Simulation summary

m-HfO2, Ti substitutional on Hf adjacent to a Ba substitutional on Hf (Ti_Hf–Ba_Hf), charge -3, spin 1/2, about C1 symmetry, nucleus: Hf with 7 O at 2.01 to 2.26 Å, 3.84 Å from the atom with the most spin
functional: DD-PBE0 on HSE06 geometries
remark: hardly checked against measurements for such a metal; the isotropic part lacks core polarization
isotropic ¹⁷⁷Hf hyperfine coupling a: 10.3 MHz
axial ¹⁷⁷Hf hyperfine coupling b (A∥ = a + 2b): 0.42 MHz

TiAlN2 in I41/amd, Fe migration by the vacancy mechanism, an ordered alloy, on N's site, paired with a vacancy of N
functional: optB86b-vdW on r2SCAN geometries
remark: the same calculation in r2SCAN missed its lab check; a lower path may be missing
activation energy of diffusion at a fixed vacancy concentration: 2.26 eV

gaseous BH2(NCO), name: (isocyanato)borane
functional: binary-encounter-Bethe (BEB) theory on G0W0 levels//ωB97X-D3(BJ)
remark: this method missed its lab check
peak total electron-impact ionization cross section: 7.05 Å²

single O2 molecule on free-standing monolayer hexagonal BN with a four-atom nanopore centred on a missing N, rimmed by 6 atoms each with one H, at the transition state for passing through
functional: RPBE-D3(0) on r2SCAN+rVV10 geometries
net spin moment: 2 μB

amorphous Ga2O3, Ga atom (neighbours O at 1.85, 1.87 and 1.87 Å; H at 1.60 Å; nearest metal Ga at 3.08 Å; 1.6 Å from the defect) at an O vacancy holding two H (charge 0; as two H on metals; the missing O was bonded to 3 Ga; nearest metals Ga at 1.7 Å, Ga at 2.1 Å, Ga at 2.9 Å, Ga at 3.2 Å and Ga at 3.5 Å)
functional: HSE06 on r2SCAN geometries
remark: such values missed their lab check; a learned potential made the glass; the sign means little, as η is near 1
quadrupole coupling C_Q of ⁷¹Ga: 12.7 MHz
field-gradient asymmetry η: 0.96

polar o-HfO2 co-doped on the cation sublattice with Mg (3.12%) and Nb (6.25%), stress-free, one quasi-random Hf29Nb2MgO64 cell, single domain, axis 1 the long one and 3 along the polarization as counted from fluorite
functional: DFT-HSE06
remark: not checked against measurements
elastic constant C44: 95 GPa
elastic constant C55: 85 GPa
elastic constant C66: 128 GPa

polar o-ZrO2 co-doped on the cation sublattice with Al (3.12%) and V (3.12%), stress-free, one quasi-random Zr30AlVO64 cell, uniform polarization reversal through the tetragonal structure
functional: DFT-r2SCAN
remark: the same calculation in r2SCAN+rVV10 missed its lab check; real films switch at far lower fields
intrinsic coercive field from the path's steepest slope (forward): 7.3 MV/cm
intrinsic coercive field from the path's steepest slope (backward): 5.6 MV/cm

the aqueous equilibrium [Ag(H2O)5]⁺ + Br⁻ ⇌ [AgBr(H2O)2] + 3 H2O
functional: LC-ωPBE-D3(BJ)/SMD//B3LYP-D4 with no outer waters
remark: the same calculation in ωB97M-V/SMD missed its lab check; the method's mean absolute error on like measurements is 10.4 log units; a structure keeps a stray imaginary mode
log10 of the binding constant at 25 °C: 14.4